crystal & symmetry & system & method & net magnetization [μ_B/atom] \\
\hline
rhombohedral FeBi$_{2}$LaO$_{6}$ & R3, no. 146 & - & r2SCAN & 0.50 \\
trigonal VMnAsP & P3m1, no. 156 & at 3 GPa & PBEsol & 0.37 \\
VPtS2Se2 & - & sheet, on the lattice of VSnS2Se2 & PBE & 0.17 \\
cubic VZr$_{3}$N$_{4}$ & Pm-3m, no. 221 & - & PW91 & 0.00 \\